Within harmonic transition-state theory on r2SCAN+rVV10//rev-vdW-DF2, C₂H₂(a) → CHC(a) + H(a) on NiSi(111)-Ni/Si (remark: the same calculation in rev-vdW-DF2 missed its lab check on barriers) is found to have a log10 of the forward rate constant in s⁻¹ (200 °C) of -6.0, a log10 of the forward rate constant in s⁻¹ (300 °C) of -2.6, a log10 of the forward rate constant in s⁻¹ (400 °C) of -0.2, a log10 of the backward rate constant in s⁻¹ (300 °C, per site at unit coverages) of 2.8 and a log10 of the reaction probability per collision from the gas (300 °C) of 0.0. the gas-phase dissociation AlMe2(NMe2) → AlMe(NMe2) + CH3 was studied in CCSD(T)//ωB97X-D3(BJ) (remark: not checked against measurements), where its bond dissociation energy at 0 K equals 3.57 eV. The reaction O-H* + MoO2Cl2 → O-MoO2Cl* + HCl (first ligand exchange) on Ge(100)-(2×1) with one OH and one H per dimer, all OH on the same side of the dimer row (surface supercell of 1.28 nm²) was studied in HSE06-D3(BJ)//r2SCAN+rVV10 (remark: not checked against measurements), where its adsorption energy before reaction (negative if bound) equals -1.27 eV, its reaction energy (from the separated reactants to the separated products) equals -0.50 eV, its reaction energy (from the separated reactants to the adsorbed products, before desorption) equals -0.76 eV and its desorption energy of the gaseous product equals 0.26 eV. Within transition-state theory on rev-vdW-DF2//r2SCAN+rVV10, the reaction HfCp(NMe2)3 → Hf(C5H5)(NMe2)2* + NMe2* (opening one of the surface's Si-N bonds; HfCp(NMe2)3 = (cyclopentadienyl)tris(dimethylamido)hafnium) on a-Si₃N₄ surface at coverages of 4.3 nm⁻² for F and 4.3 nm⁻² for NH (1.16 nm² surface unit cell, gas-phase pressure of 10 Pa) (remark: this method missed its lab check on sticking probabilities; a higher saddle may lie on the way; crowded by its periodic images; its edge-sharing tetrahedra may be unusually reactive; one patch of a glass that a learned potential made; the adsorbed molecule has a nearly broken bond; the product can fall back, so it assumes a further step that takes 1 s; the saddle covers only part of the step; the slab has a lower form; with estimated vibrations) is found to have a log10 of the net rate per site in s⁻¹, ignoring competing reactions (150 °C) of -8.8, a log10 of the net rate per site in s⁻¹, ignoring competing reactions (250 °C) of -10.7, a log10 of the net rate per site in s⁻¹, ignoring competing reactions (350 °C) of -12.1 and a log10 of the net rate per site in s⁻¹, ignoring competing reactions (450 °C) of -13.0. Within r²SCAN, the point defect P_Hf in monoclinic HfO₂ (charge +1, C1 symmetry, local vibrational mode: the 4th highest of 4, mainly a stretch of O-P) (remark: may lie within the host's longitudinal optical band) is found to have a share of the mode's kinetic energy (on an O 1.59 Å from the defect's P) of 0.58, a share of the mode's kinetic energy (on the defect's P) of 0.25 and a share of the mode's kinetic energy (on an O 1.53 Å from the defect's P) of 0.07. Within HISS, V_O–N complex near the a-HfO₂/a-InGaZn₄O₇ interface (z = 0.2 Å into amorphous HfO₂, with z = 0 at interface 1) (remark: one site in one model; the defect moves or rebonds away from this site; a lower structure may be missing; includes a wider rearrangement of the stack; not checked against measurements) is found to have a passivation reaction energy (negative if exothermic) exchanging atoms with N2 molecules (Fermi level at mid-gap of amorphous InGaZn4O7) of 4.13 eV and a passivation reaction energy (negative if exothermic) from NH3, releasing 3/2 H2 (Fermi level at mid-gap of amorphous InGaZn4O7) of 5.36 eV. the gas-phase ion-pair formation e⁻ + ZrF(NMe2) → Zr(NMe2)⁺ (rearranged) + F⁻ + e⁻ was studied in PBE0-D3(BJ)//ωB97X-D3(BJ) (remark: not checked against measurements; a ground state's spin is unsure), where its thermochemical threshold energy at 0 K equals 9.04 eV. gaseous IrFCl (name: chlorofluoroiridium) was studied in r2SCAN-D4//ωB97X-D3(BJ) (remark: the doublet is spin-contaminated, so the true gap may differ much), where its electronic energy of the doublet relative to the quartet equals 0.53 eV. CH₂NH₂(a) → CH₂NH(a) + H(a) on NiAl(110)-Al/Ni was studied in RPBE//rev-vdW-DF2 (remark: not checked against measurements), where its reaction energy (each species adsorbed separately) equals 0.22 eV. Within r2SCAN+rVV10, Zn/Zr co-doped zinc-blende GaN (8.33% Zn and 8.33% Zr, as fractions of cation sites) (fully relaxed, single Ga₄₀Zn₄Zr₄N₄₈ SQS) is found to have an effective coordination number of N of 4.0 and a mean bond length of N of 1.963 Å. C_Al–N_O in alpha-Al₂O₃ (No. 167) (charge -1, spin 1/2, about C1 symmetry, nucleus: Al with 6 O at 1.75 to 2.12 Å, 3.15 Å from the atom with the most spin) was studied in DD-PBE0 on HSE06 geometries (remark: this charge is never the stable one), where its quadrupole coupling eQVzz/h of ²⁷Al equals -8.27 MHz and its net spin on the atom (in its Voronoi cell) equals 0.007 electrons. Within harmonic transition-state theory on optB88-vdW//rev-vdW-DF2, the reaction Al(CH3CH(CH2)CH3)(CH3CH(CH3)O)* → Al(CH3CH(CH3)O)* + CH3CH(CH2)CH3* on Al-terminated γ-TiAl(110) (remark: the same calculation in rev-vdW-DF2 missed its lab check on barriers) is found to have a log10 of the forward rate constant in s⁻¹ (200 °C) of 2.3, a log10 of the forward rate constant in s⁻¹ (300 °C) of 4.1, a log10 of the forward rate constant in s⁻¹ (400 °C) of 5.4 and a log10 of the backward rate constant in s⁻¹ (300 °C, per site at unit coverages) of 11.0. Within r2SCAN+rVV10, a shorted capacitor of tetragonal (P4mm) BaTiO3 (001) between Ir-ended IrAl(001) electrodes (16 cation planes thick, ending in TiO2 below and BaO above, CsCl-type IrAl strained to fit the film, abrupt single-domain model, polarized toward the top interface, at the interface that the polarization points away from) (remark: not checked against measurements; the electrode is strained by up to 6.2%) is found to have an areal density of contacts from the film's O to the electrode's Ir of 12.7 per nm², a shortest length of contacts from the film's O to the electrode's Ir of 2.07 Å, a mean length of contacts from the film's O to the electrode's Ir of 2.07 Å, an areal density of contacts from the film's Ti to the electrode's Ir of 25.4 per nm², a shortest length of contacts from the film's Ti to the electrode's Ir of 2.92 Å and a mean length of contacts from the film's Ti to the electrode's Ir of 2.92 Å. Within r²SCAN, interfacial B at coincident Mo(110)/3C-SiC(111) (Si-terminated) (interfacial solute density of one atom per 0.84 nm², 6:5 surface cells in coincidence at 19.5°, SiC side strained by 2.3% and 0.2%) (remark: this method missed its lab check; an idealized interface, with no sites tried inside the SiC) is found to have a Rice-Wang change in the work of separation per solute atom (negative if embrittling) (solute on the Mo fracture surface) of -0.57 eV and a change in the work of separation per area (solute on the Mo fracture surface) of -0.11 J/m². An O atom (bonded to 2 Ga and 2 Zn; 2.88 Å from the defect) at interstitial H (charge -1; as H on metal; nearest metals Ga at 1.6 Å, Ga at 2.5 Å, Ga at 2.8 Å, Ga at 3.0 Å and Ga at 3.3 Å) in a-Ga-Zn-O (cation ratio Ga:Zn = 5:1) was studied in r²SCAN (remark: such values missed their lab check; a learned potential made the glass; usually not the lowest form at this charge; the sign means little, as η is near 1), where its quadrupole coupling C_Q of ¹⁷O equals 2.28 MHz and its field-gradient asymmetry η equals 0.97. The reaction O-H* + SiH4 → O-SiH3* + H2 (first ligand exchange) on α-cristobalite SiO2(101) with 4.9 single silanols per nm² (1.63 nm² cell) was studied in RPBE//r2SCAN+rVV10 (remark: not checked against measurements), where its adsorption energy before reaction (negative if bound) equals 0.12 eV, its reaction energy (from the separated reactants to the separated products) equals -0.53 eV, its reaction energy (from the separated reactants to the adsorbed products, before desorption) equals -0.59 eV and its desorption energy of the gaseous product equals 0.05 eV.